Simulation summary

r2SCAN predicts that Li3Nd2(BO3)3 (P21/c) (remark: may include the filling of a band) has an extraction voltage of the most weakly bound Li atom of 4.74 V and a binding energy E<sub>b</sub> of the least strongly bound lithium atom of 4.74 eV.